Calculated properties

According to r2SCAN meta-GGA, (111) cleavage with Sn replacing Cu atoms at the fracture plane in Cu (Fm-3m) (Sn areal density 18.09 nm⁻², i.e. 1 per 2D primitive cell, uncharged cell, interlayer spacing 2.06 Å at the cut) (remark: not checked against measurements) has a change in the rigid work of separation per Sn atom (from the pure crystal's) of -0.64 eV, a peak traction (in rigid separation) of 7.34 GPa and a relative change in the peak traction (from the pure crystal's) of -67.0 %. According to r2SCAN meta-GGA, Mo$_{2}$C (Pbcn) (isotypic with ζ-Fe$_{2}$N, a < c < b, shear on (010) toward [001], fully relaxed except for the applied shear) (remark: past the first instability in r2SCAN) has a stiffness of the softest long-wavelength acoustic wave (at 21% shear strain) of -10.7 GPa. According to optB88-vdW//rev-vdW-DF2, breakdown of CCCHCHCHCC already adsorbed on rhodium (100) into CCHCHCHCC* and adsorbed C (remark: not checked against measurements) has a reaction energy (each species adsorbed separately) of -0.46 eV. According to r2SCAN+rVV10, the band of the O-H stretch of weakly hydrogen-bonded OH bonded to Si (the 2nd highest in wavenumber of 3 such; one mode per cell) at the reacting site after the step Hf-O-H* + ZrCl4 → Hf-O-ZrCl3* + HCl (earlier: HfCl4 binds at O-H and loses Cl as HCl, then H2O replaces the grafted group's Cl with OH, releasing HCl (three times)) on α-cristobalite SiO$_{2}$(101) with a single-silanol density of 4.9 nm⁻² (lateral cell size 1.6 nm²) (remark: not checked against measurements; the product may have lower forms) has an infrared intensity (per cell, field normal to the surface) of 160 km/mol. At the r2SCAN ΔSCF level, an In atom (with a share of the trapped electrons; neighbours O at 2.19, 2.24, 2.40 and 2.50 Å; nearest metal Zn at 2.62 Å; 1.8 Å from the defect) at an O vacancy with one H 2.8 Å away (charge -1; as H on metal; the missing O was bonded to 2 In and 1 Zn; the metals nearest to the vacant site are In at 1.8 Å, Zn at 1.9 Å, In at 2.5 Å, Zn at 2.7 Å and In at 3.6 Å) in indium zinc oxide (amorphous, 5 In per 1 Zn) (remark: not checked against measurements; a learned potential made the glass; it may ionize in a larger cell; metals trap two of the electrons, and in HSE06 such forms are almost never as stable as charge +1; without the cell's charged background, about 0.2 eV higher per unit of positive charge) shows a core-level In 3d binding-energy shift (relative to its element's mean in the defect-free film) of -0.57 eV. According to r2SCAN meta-GGA, hexagonal AlN (P63mc) in which Se substitutes for 1.39% of the N (dopant concentration 6.7×10²⁰ cm⁻³) (neutral dopants repeated periodically, r2SCAN lattice constants of the undoped host, site symmetry m (C$_{s}$), SOC neglected) (remark: not checked against measurements) has a shift on doping of the lowest level into which the valence band edge splits (majority spin) of -0.327 eV, a spectral weight of the lowest level into which the valence band edge splits (majority spin) of 9 %, a shift on doping of the second-lowest level into which the valence band edge splits (majority spin) of 0.021 eV, a spectral weight of the second-lowest level into which the valence band edge splits (majority spin) of 76 %, a shift on doping of the third-lowest level into which the valence band edge splits (majority spin) of 0.064 eV and a spectral weight of the third-lowest level into which the valence band edge splits (majority spin) of 12 %. At the rev-vdW-DF2 level, the dissociation of adsorbed CH$_{4}$ into adsorbed CH$_{3}$ and H on the Si/Ti-terminated Ti$_{5}$Si$_{3}$(0001) surface (remark: not checked against measurements; the program warned about an electronic state) shows a reaction energy (each species adsorbed separately) of -1.86 eV. According to HSE06 ΔSCF on r2SCAN+rVV10 geometries, a Si atom (bonded to 3 Cl and Si) of intact adsorbed Si2Cl6 on bare Ge(100), with buckled dimers (p(2×2)) (coverage 0.78 per nm²) (remark: not checked against measurements; at best metastable, as a reacted form is lower) has a core-level Si 2p3/2 binding-energy shift (relative to Si bonded to 3 Cl and Si in gaseous Si2Cl6) of -2.52 eV. According to r2SCAN meta-GGA, Zn_Hf defect near the interface between amorphous HfO$_{2}$ and the amorphous InGaZn$_{4}$O$_{7}$ beneath it (d = 1.9 Å from interface 2 into a-HfO$_{2}$, local coordination 8 × O) (remark: one site in one model; includes a wider rearrangement of the stack; involves a charge at which the stack's own anions bond to each other; not converged with the cell's size; a charge may be bound only by the small cell; the same calculation in HSE06 missed its lab check) has an effective correlation energy U (charge -1) of -1.01 eV. At the r2SCAN meta-GGA level, an O atom (bonded to 3 In; 2.32 Å from the defect) at an O vacancy holding two H (charge +2; as one H on metal and a hydroxyl; the missing O was bonded to 4 In; nearest metals In at 2.1 Å, In at 2.1 Å, In at 2.4 Å, In at 2.6 Å and In at 3.5 Å) in glassy In$_{2}$O$_{3}$ (remark: not checked against measurements; a learned potential made the glass; without the cell's charged background, about 0.2 eV higher per unit of positive charge; with the core hole its sign may differ) shows an initial-state O 1s binding-energy shift (relative to its element's mean in the defect-free film) of 0.14 eV and an initial-state O 1s binding-energy shift (relative to the same atom without the defect) of 0.66 eV. According to LDA on r2SCAN+rVV10 geometries, a Pca2_1 Hf$_{0.5}$Zr$_{0.5}$O$_{2}$(111) ferroelectric capacitor with Ir(111) electrodes under short-circuit boundary conditions (6 cation planes thick, ordered alloy, fcc Ir strained to fit the film, abrupt single-domain model, polarization counted from cubic fluorite, with 1/2 O removed and 1/2 F added for each outermost cation at its top interface, at the top electrode) (remark: the same calculation in r2SCAN+rVV10 missed its lab check; includes any change in the interface's bonding) has a change in the electron barrier on polarization switching (pointing away from the electrode minus toward it) of -0.21 eV. At the DD-r2SCAN level, Cu on Zn's site next to interstitial H in wurtzite ZnO (P63mc) (net spin 1 μB at charge +1 and 0 μB at charge 0) shows a mass-weighted displacement ΔQ between the charge states (+1/0) of 2.88 amu^½ Å and a largest displacement of an atom between the charge states (+1/0) of 0.28 Å. At the LAK + Landauer transport level, Mg-decorated Σ11 (332)[1-10] STGB of FCC Al (substituted for Al, areal solute concentration 2.67 atoms/nm²) (remark: the same calculation in r2SCAN missed its lab check on pure metals' clean boundaries; may not be converged) shows a specific resistance added to the clean boundary's of 0.001 fΩ m², a specific resistance of 0.381 fΩ m², a mean electron reflection probability of 34.2 % and a Landauer conductance per area of 0.8963 ×10¹⁵ S/m². According to LDA on r2SCAN+rVV10 geometries, an unsupported (101) nanosheet comprising 4 cationic layers of orthorhombic Pca21-ZrO$_{2}$ (polarization along c, per 37 Å² cell: 3 H$_{2}$O on each side, 1 H⁺ removed from the positive side and added to the negative side) (remark: not checked against measurements; the bare film is only metastable) has an energy change from the bare film (per cell, taking up H2O, negative if favorable) of -10.524 eV. At the r2SCAN+rVV10 on rescaled r2SCAN geometries level, the bound F–vacancy pair, with the vacancy on the Nb site, in NbN (P-6m2) (F coordinated by 2 Nb and 4 N) (remark: not checked against measurements) shows a binding energy of interstitial F to the vacancy (positive if they attract, without zero-point energy) of 2.80 eV and a binding energy of interstitial F to the vacancy (positive if they attract, with zero-point energy from r2SCAN) of 2.82 eV. At the level of a mean-field microkinetic model on optB88-vdW//rev-vdW-DF2 (worse than guessing on published processes), thermal ALD of Pt on Pt(111) from Pt(acac)2, then chd (doses: 10 Pa for 2 s then 100 Pa for 10 s, with 5 s purges, acac: acetylacetonate, chd: 1,3-cyclohexadiene) (remark: this model missed its lab check; the model has no sink for the precursor's carbon, so any that stays limits growth; no growth of Pt, with solid C favoured; that may be false, as this functional puts deposition too far uphill; a gap in growth may be false, as a full layer can jam in the model) shows a net Pt growth per cycle (200 °C) of 0.00 atoms/nm². According to r2SCAN meta-GGA, a Zn atom (bonded to 4 O; 3.49 Å from the defect) at an O vacancy holding one H (charge +1; as H on metal; the missing O was bonded to 1 In, 1 Ga and 1 Zn; nearest metals Ga at 1.7 Å, Zn at 1.8 Å, In at 2.3 Å, Zn at 3.4 Å and In at 3.5 Å) in amorphous mixed oxide of indium, gallium and zinc in the atomic proportions 5:1:3 (remark: such values missed their lab check; a learned potential made the glass) has a quadrupole coupling C_Q of ⁶⁷Zn of -22.6 MHz and a field-gradient asymmetry η of 0.80. At the r2SCAN+rVV10 level, HfO$_{2}$ in the monoclinic P21/c phase with cation-site fractions of 6.25% Y and 3.12% Ce and a compensating O-site vacancy fraction of 1.56% (fully relaxed, single Hf$_{29}$Y$_{2}$CeO$_{63}$ SQS) (remark: not checked against measurements) shows a Hill bulk modulus of 184 GPa and a Hill shear modulus of 97 GPa. At the r2SCAN+rVV10 level, the short-circuited Ag(110)/Pca2_1-Hf$_{0.5}$Zr$_{0.5}$O$_{2}$(001)/Ag(110) heterostructure (abrupt monodomain MFM stack, ordered alloy of 8 cation layers, fcc Ag strained to the ferroelectric's lattice, P with respect to cubic fluorite, layers numbered from tail to head of P) (remark: not checked against measurements; the electrode is strained by up to 6.8%; an electrode reconstructed) shows a mean cation Bader charge in cation plane 7 of 2.67 e and a mean cation Bader charge in cation plane 8 of 2.51 e. At the RPBE ΔSCF on r2SCAN+rVV10 geometries level, a C atom (in C5HF4O2; bonded to 2 C and O) of reacted hexafluoroacetylacetone (enol) (split into C5HF4O2 (on Ti), 2 × F (on Ti) and H (on Ti)) on clean Ti(0001) (adsorption density 0.84 nm⁻²) (remark: not checked against measurements; other products may be lower) shows a core-level C 1s binding-energy shift (relative to C bonded to O and 2 C in gaseous Hhfac, 1.31, 1.36 and 1.52 Å from its heavy neighbours, after adding the adsorbate-free surface's work function) of -3.30 eV. At the ωB97M-V/C-PCM//B3LYP-D4 level, the Si–N bond-breaking reaction between HF$_{2}$⁻ and a cluster mimicking silicon nitride (Si(OH)$_{3}$-NHSiH$_{3}$) under aqueous conditions (no extra explicit H2O, [etchant] = 1 M, associative mechanism) (remark: this method missed its lab check; the change with temperature is unreliable; with so few waters the barrier may be far off; ωB97M-V's Si-N barriers are far below those from measured etch rates) shows a log10 of the Eyring rate per bond in s⁻¹ (80 °C, 1 mol/L of etchant) of 5.1. According to r2SCAN+rVV10, the band of the bend of SiH bonded to Ge and two Si (2 modes per cell) beside the reacting site before the step GeH4(g) → GeH3* + H* (at two bonded surface atoms (bare Ge and bare Ge)) on Si(110) slab with H atoms on the remaining surface sites (lateral cell size 1.3 nm²) has a harmonic wavenumber of the band's lowest mode of 609 cm-1 and a harmonic wavenumber of the band's highest mode of 639 cm-1. According to ωB97M-V//ωB97X-D3(BJ), the gas-phase ion-pair formation e⁻ + NbCl5(OMe2) → NbCl4(OMe2)⁺ + Cl⁻ + e⁻ (remark: not checked against measurements) has a thermochemical threshold energy at 0 K of 6.59 eV. At the DFT (PBEsol) level, an α-In$_{2}$Se$_{3}$-type In$_{2}$S$_{3}$ monolayer (at -2% biaxial strain, in a form with sixfold metals and the middle anion off-centre, on the polar form's lattice) (remark: not checked against measurements) shows an energy relative to the polar form of -84.62 meV per 5-atom cell.